{"formula": "ordered LaPt2Ga0.5Al0.5", "sg": "P-3m1", "xc": "r2SCAN", "wavelength at the reflectance minimum [nm]": 500, "reflectance at the dip [%]": 40}
{"formula": "V2Te", "sg": "P4/nmm", "xc": "r2SCAN+rVV10", "V 3d partial density of states at the Fermi level per eV per V atom": 0.69, "Te 5s partial density of states at the Fermi level per eV per Te atom": 0.016, "Te 5p partial density of states at the Fermi level per eV per Te atom": 0.18}
{"formula": "SmCoC2", "sg": "Amm2", "xc": "r2SCAN", "ε″ (interband, 0.5 eV)": 5.9, "ε″ (interband, 0.75 eV)": 14, "ε″ (interband, 1 eV)": 24, "ε″ (interband, 1.25 eV)": 20, "ε″ (interband, 1.5 eV)": 16, "ε″ (interband, 2 eV)": 10}
{"formula": "Pd7PtAg4", "sg": "P-1", "xc": "r2SCAN", "number of electrons in occupied 4d states per Pd atom": 9.4, "centroid of the occupied Pd 4d PDOS (EF = 0) [eV]": -2.16, "number of electrons in occupied 5d states per Pt atom": 9.0, "centroid of the occupied Pt 5d PDOS (EF = 0) [eV]": -2.64, "number of electrons in occupied 4d states per Ag atom": 9.8, "centroid of the occupied Ag 4d PDOS (EF = 0) [eV]": -4.19}
{"formula": "RbTaSi3O9", "sg": "P-6c2", "xc": "r2SCAN", "distance to the convex hull [meV atom⁻¹]": 0.0, "energy of cohesion [eV/atom]": 6.47, "density [g/cm^3]": 4.09, "ΔEf with SOC [eV/atom]": -3.018}
{"formula": "Sr2Ca6Mn7FeO24", "sg": "Amm2", "xc": "r2SCAN+U", "number of electrons in occupied 3d states per Mn atom": 4.8, "centroid of the occupied Mn 3d PDOS (EF = 0) [eV]": -4.39, "number of electrons in occupied 3d states per Fe atom": 5.6, "centroid of the occupied Fe 3d PDOS (EF = 0) [eV]": -5.79, "number of electrons in occupied 2p states per O atom": 5.1, "centroid of the occupied O 2p PDOS (EF = 0) [eV]": -2.69}
{"formula": "C10H8F2O2", "sg": "P1", "xc": "r2SCAN+rVV10", "distance to the convex hull [meV atom⁻¹]": 288, "energy of cohesion [eV/atom]": 5.05, "density [g/cm^3]": 1.66}
{"formula": "BaHg4F12", "sg": "Im-3m", "xc": "r2SCAN", "mean Bader basin volume V_Bader of Ba [Å3]": 22.6, "mean Bader basin volume V_Bader of Hg [Å3]": 17.5, "mean Bader basin volume V_Bader of F [Å3]": 15.4}
{"formula": "NbMn", "sg": "Pm-3m", "xc": "r2SCAN", "bare intraband plasma frequency ħω_p [eV]": 5.20, "ħω of the lowest plasmon [eV]": 11.10, "absorptance averaged over the solar spectrum in the opaque limit [%]": 40, "T_vis of a 10 nm film [%]": 8, "mean interband ε″ (800–2500 nm)": 17}
{"formula": "MnIrPd6", "sg": "Fm-3m", "xc": "r2SCAN", "DOS at EF with SOC [per eV per atom]": 1.07}
{"formula": "InZr4Te8", "sg": "R-3m", "xc": "r2SCAN+rVV10", "DOS at EF with SOC [per eV per atom]": 0.36}
{"formula": "WMo3Te2S6", "sg": "P-6m2", "xc": "r2SCAN+rVV10", "mean net atomic charge of W from Bader analysis [e]": 1.48, "mean net atomic charge of Mo from Bader analysis [e]": 1.08, "mean net atomic charge of Te from Bader analysis [e]": -0.25, "mean net atomic charge of S from Bader analysis [e]": -0.70}
{"formula": "Sc2Se3", "sg": "P-3m1", "xc": "HSE06", "calculated lowest direct bandgap [eV]": 2.79, "calculated SOC-corrected band gap [eV]": 1.90, "lab value": "Sc2Se3 (Fddd): band gap = 2.13 eV"}
{"formula": "ScAuZn", "sg": "Immm", "xc": "r2SCAN", "heat of formation [eV/atom]": -0.64}
{"formula": "Ca4GaSn", "sg": "C2/c", "xc": "r2SCAN", "intraband plasma frequency [eV]": 2.23, "root mean square (RMS) electron velocity on the Fermi surface [×10⁵ m/s]": 3.87, "bulk resistivity × electron mean free path [×10⁻¹⁶ Ω m²]": 51.6, "minimum plasma frequency [eV]": 0.97, "ħω_p (max) [eV]": 3.51, "figure of merit ρλ along the optimal transport axis [×10⁻¹⁶ Ω m²]": 28.0}
{"formula": "LiCaSi2", "sg": "Pnma", "xc": "r2SCAN", "bare intraband plasma frequency ħω_p [eV]": 2.86, "smallest principal Drude plasma energy ħω_p [eV]": 2.07, "ħω of the lowest plasmon [eV]": 13.72, "absorptance averaged over the solar spectrum in the opaque limit [%]": 61, "T_vis of a 10 nm film [%]": 40, "width of the hyperbolic frequency range [eV]": 0.00}
{"formula": "Rh3Ir2Zn", "sg": "P4/mmm", "xc": "r2SCAN", "mean Bader basin volume V_Bader of Rh [Å3]": 14.0, "mean Bader basin volume V_Bader of Ir [Å3]": 14.8, "mean Bader basin volume V_Bader of Zn [Å3]": 11.1}
{"formula": "Nb4AlSb2", "sg": "I4/mcm", "xc": "r2SCAN", "mean net atomic charge of Nb from Bader analysis [e]": 0.50, "mean net atomic charge of Sb from Bader analysis [e]": -0.94}
{"formula": "SrGaAlTe4", "sg": "P4/nbm", "xc": "r2SCAN+rVV10", "ratio of bulk to shear moduli (K/G)": 1.63, "longitudinal sound velocity vL [km/s]": 3.22, "transverse speed of sound [km/s]": 1.87, "average sound velocity [km/s]": 2.08, "Debye characteristic temperature [K]": 194, "lower limit of lattice thermal conductivity [W/mK]": 0.38}
{"formula": "La3Ru4Ge4", "sg": "I-43m", "xc": "r2SCAN", "mean net atomic charge of La from Bader analysis [e]": 1.45, "mean net atomic charge of Ru from Bader analysis [e]": -0.67, "mean net atomic charge of Ge from Bader analysis [e]": -0.42}
{"formula": "La6Si2ON", "sg": "Fm-3m", "xc": "r2SCAN", "mean net atomic charge of La from Bader analysis [e]": 1.23, "mean net atomic charge of Si from Bader analysis [e]": -2.01, "mean net atomic charge of O from Bader analysis [e]": -1.48, "mean net atomic charge of N from Bader analysis [e]": -1.86}
{"formula": "K2URuO6", "sg": "Fm-3m", "xc": "r2SCAN", "dNN(Ru–O) [Å]": 1.99, "dNN(U–O) [Å]": 2.09, "dNN(K–O) [Å]": 2.88}
{"formula": "SrTiGeO5", "sg": "P21/c", "xc": "r2SCAN", "number of electrons in occupied 3d states per Ti atom": 1.9, "mean energy of the filled titanium 3d states measured from the valence band edge [eV]": -2.78, "number of electrons in occupied 4s states per Ge atom": 0.5, "mean energy of the filled germanium 4s states measured from the valence band edge [eV]": -6.74, "number of electrons in occupied 4p states per Ge atom": 1.0, "mean energy of the filled germanium 4p states measured from the valence band edge [eV]": -3.86}
{"formula": "CaTaB4", "sg": "P6/mmm", "xc": "r2SCAN", "mean interband ε″ (800–2500 nm)": 12}
{"formula": "ordered Ba1.5Sr0.5YbReO6", "sg": "Cm", "xc": "r2SCAN", "resistivity × MFP, worst axis [×10⁻¹⁶ Ω m²]": 61.3, "degree of spin polarization of the current [%]": 100}
{"formula": "Y2MgRh2", "sg": "Immm", "xc": "r2SCAN", "ε″ (interband, 0.5 eV)": 34, "ε″ (interband, 0.75 eV)": 45, "ε″ (interband, 1 eV)": 28, "ε″ (interband, 1.25 eV)": 18, "ε″ (interband, 1.5 eV)": 17, "ε″ (interband, 2 eV)": 16}
{"formula": "NaGdGe2O6", "sg": "C2/c", "xc": "HSE06", "calculated lowest direct bandgap [eV]": 5.35}
{"formula": "SrPdSn4", "sg": "Cmcm", "xc": "r2SCAN", "calculated SOC-corrected band gap [eV]": 0.00}
{"formula": "ordered Ba0.5Ca0.5PdIn", "sg": "P-3m1", "xc": "r2SCAN", "bare intraband plasma frequency ħω_p [eV]": 4.18, "smallest principal Drude plasma energy ħω_p [eV]": 2.66, "ħω of the lowest plasmon [eV]": 9.80, "localized surface plasmon resonance quality factor −ε1/ε2 at 633 nm": 0.50, "absorptance averaged over the solar spectrum in the opaque limit [%]": 39, "T_vis of a 10 nm film [%]": 38}
{"formula": "ordered Rb0.75Na0.25Si", "sg": "P21/c", "xc": "r2SCAN", "EFG Vzz (Na) [×10²¹ V/m²]": 1.41, "sodium electric field gradient (EFG) asymmetry parameter": 0.73, "unsigned quadrupole coupling constant (QCC) of Na [MHz]": 3.54, "highest Na NQR frequency [MHz]": 1.92}
{"formula": "DyIrSi", "sg": "Pnma", "xc": "r2SCAN", "ε″ (interband, 0.5 eV)": 26, "ε″ (interband, 0.75 eV)": 22, "ε″ (interband, 1 eV)": 22, "ε″ (interband, 1.25 eV)": 23, "ε″ (interband, 1.5 eV)": 20, "ε″ (interband, 2 eV)": 13}
{"formula": "La3Co7Cu2", "sg": "R-3m", "xc": "r2SCAN", "heat of formation [eV/atom]": 0.01}